| Formula | Space group | Case | Method | Curie temperature by the fit to orders [K] | measured |
|---|---|---|---|---|---|
| rhombohedral titanium vanadium fluoride TiVF6 | R-3, no. 148 | - | r2SCAN+U fit to orders, Monte Carlo | 76 | - |
| rhombohedral Hg3CrO2F6 | R-3m, no. 166 | - | r2SCAN+U+rVV10 fit to orders, Monte Carlo | 22 | - |
| inverse spinel NiFe2O4 | Imma | transition: Curie | r2SCAN+U fit to orders, Monte Carlo | 714 | NiFe2O4 (spinel, Fd-3m): Curie temperature 858 K (inverse spinel) |
| tetragonal MnOF | P41212, no. 92 | transition: Curie | r2SCAN+U fit to orders, Monte Carlo | 132 | - |